Computed values

Q: What does r2SCAN give for Cl on the Al site at the metastable θ-CuAl$_2$(001) (Al-terminated)‖WC-type TaN(0001) (N-terminated) coincidence interface (substituting for Al 1.9 Å from the interface plane, one solute atom per 1.08 nm², matched at 3:15 surface cells, rotated by 15°, TaN strained by 0.1% and -3.7%) (remark: not checked against measurements; an idealized interface, with no sites tried inside the TaN; the clean interface may be only metastable; may depend strongly on the coverage; a lower structure may exist; the solute relaxes over 1 Å off that site)?
A: The segregation energy relative to a substitutional site in bulk CuAl₂ (negative = favorable segregation) is -0.97 eV.

Task: estimate the PBEsol result for Ag substituting for Cu at the Σ5 (310)[001] symmetric tilt grain boundary in θ-CuAl2 (one solute atom per 0.91 nm²) (remark: not checked against measurements).
Answer: E_seg,min (from a substitutional site in bulk CuAl₂, negative if bound) -0.07 eV